formula  case  functional  remark  result
pristine W(100)  one impact of a neutral 25 eV He atom, incident along the normal, on a line that passes 1.46 Å from W at the top and 1.59 Å from W at the top, slab at 0 K, depths below the host's highest atom, negative above it  r2SCAN molecular dynamics  one trajectory, not a mean  projectile's kinetic energy 97.1 fs into the simulation 13.76 eV
rearranged form of amorphous SiO2 with F  one impact of a neutral 5 eV H atom, incident along the normal, on a line that passes 0.56 Å from F 1.4 Å below the top and 0.92 Å from Si 2.3 Å below the top, slab at 0 K, depths below the host's highest atom, negative above it  r2SCAN molecular dynamics  one trajectory, not a mean; a learned potential made the glass  projectile's kinetic energy 13 fs into the simulation 3.73 eV; projectile's kinetic energy 15.3 fs into the simulation 4.14 eV; projectile's kinetic energy 22 fs into the simulation 4.19 eV; projectile's kinetic energy 29.2 fs into the simulation 3.38 eV; projectile's kinetic energy 37.5 fs into the simulation 0.89 eV; projectile's kinetic energy 46.2 fs into the simulation 3.58 eV
(0001) face of graphite  one impact of a neutral 5 eV Ar atom, incident at 45° from the normal, on a line that passes 2.00 Å from C at the top and 1.01 Å from C at the top, slab at 0 K, depths below the host's highest atom, negative above it  r2SCAN molecular dynamics  the total energy wasn't well conserved; one trajectory, not a mean  projectile's kinetic energy 80.6 fs into the simulation 2.57 eV; projectile's kinetic energy 98.8 fs into the simulation 2.72 eV; projectile's kinetic energy 117 fs into the simulation 2.79 eV; projectile's kinetic energy 135.2 fs into the simulation 2.80 eV; projectile's kinetic energy 153.3 fs into the simulation 2.80 eV
pristine Pt(111)  one impact of a neutral 4 eV Xe atom, incident at 45° from the normal, on a line that passes 1.17 Å from Pt at the top and 1.94 Å from Pt at the top, slab at 0 K, depths below the host's highest atom, negative above it  r2SCAN molecular dynamics  one trajectory, not a mean  projectile's kinetic energy 149.3 fs into the simulation 1.71 eV; projectile's kinetic energy 179.3 fs into the simulation 1.87 eV; projectile's kinetic energy 215.3 fs into the simulation 2.24 eV; projectile's kinetic energy 251.3 fs into the simulation 2.39 eV; projectile's kinetic energy 323.3 fs into the simulation 2.38 eV; projectile's kinetic energy 359.3 fs into the simulation 2.34 eV
pristine Si(100) in the p(2×2) asymmetric-dimer structure  one impact of a neutral 50 eV Ar atom, incident along the normal, aimed at a point 0.1 Å from the highest Si atom, on a line that passes 0.10 Å from Si at the top and 1.82 Å from Si 1.4 Å below the top, slab at 0 K, depths below the host's highest atom, negative above it  r2SCAN molecular dynamics  one trajectory, not a mean  projectile's kinetic energy 33.1 fs into the simulation 1.27 eV; projectile's kinetic energy 65.4 fs into the simulation 0.54 eV; projectile's kinetic energy 148.3 fs into the simulation 0.35 eV; projectile's kinetic energy 226.3 fs into the simulation 0.78 eV; projectile's kinetic energy 283.3 fs into the simulation 1.15 eV; projectile's kinetic energy 337.3 fs into the simulation 1.18 eV
1L-MoS2  one impact of a neutral 25 eV H atom, incident along the normal, on a line that passes 1.44 Å from S at the top and 1.89 Å from S at the top, slab at 0 K, depths below the host's highest atom, negative above it  r2SCAN molecular dynamics  one trajectory, not a mean  projectile's kinetic energy 0.1 fs into the simulation 25.05 eV; projectile's kinetic energy 1 fs into the simulation 25.08 eV; projectile's kinetic energy 1.9 fs into the simulation 25.15 eV; projectile's kinetic energy 2.9 fs into the simulation 25.22 eV; projectile's kinetic energy 3.8 fs into the simulation 24.72 eV; projectile's kinetic energy 4.7 fs into the simulation 24.46 eV
bare monoclinic HfO2(-111)  one impact of a neutral 5 eV F atom, incident along the normal, on a line that passes 0.80 Å from O 1.2 Å below the top and 1.59 Å from Hf 1.2 Å below the top, slab at 0 K, depths below the host's highest atom, negative above it  r2SCAN molecular dynamics  the total energy wasn't well conserved; one trajectory, not a mean  projectile's kinetic energy 1.2 fs into the simulation 5.24 eV; projectile's kinetic energy 9.8 fs into the simulation 5.43 eV; projectile's kinetic energy 18.2 fs into the simulation 5.63 eV; projectile's kinetic energy 26.6 fs into the simulation 5.48 eV; projectile's kinetic energy 35.6 fs into the simulation 3.12 eV; projectile's kinetic energy 41.1 fs into the simulation 0.59 eV
pristine Cu(111)  one impact of a neutral 25 eV Ar atom, incident along the normal, on a line that passes 0.71 Å from Cu at the top and 1.90 Å from Cu at the top, slab at 0 K, depths below the host's highest atom, negative above it  r2SCAN molecular dynamics  one trajectory, not a mean  projectile's kinetic energy 38 fs into the simulation 4.52 eV; projectile's kinetic energy 52.6 fs into the simulation 3.59 eV; projectile's kinetic energy 67.2 fs into the simulation 4.74 eV; projectile's kinetic energy 80.5 fs into the simulation 5.14 eV; projectile's kinetic energy 106.3 fs into the simulation 5.28 eV; projectile's kinetic energy 119.2 fs into the simulation 5.29 eV
pristine Ru(0001)  one impact of a neutral 5 eV H atom, incident along the normal, aimed at a point 0.1 Å from the highest Ru atom, on a line that passes 0.10 Å from Ru at the top and 1.48 Å from Ru 2.0 Å below the top, slab at 0 K, depths below the host's highest atom, negative above it  r2SCAN molecular dynamics  one trajectory, not a mean; leaves out the loss to the electrons, which may be larger  projectile's kinetic energy 0.3 fs into the simulation 5.38 eV; projectile's kinetic energy 2.2 fs into the simulation 6.65 eV; projectile's kinetic energy 3.9 fs into the simulation 7.50 eV; projectile's kinetic energy 5.8 fs into the simulation 0.11 eV; projectile's kinetic energy 6.7 fs into the simulation 3.39 eV; projectile's kinetic energy 8.5 fs into the simulation 7.23 eV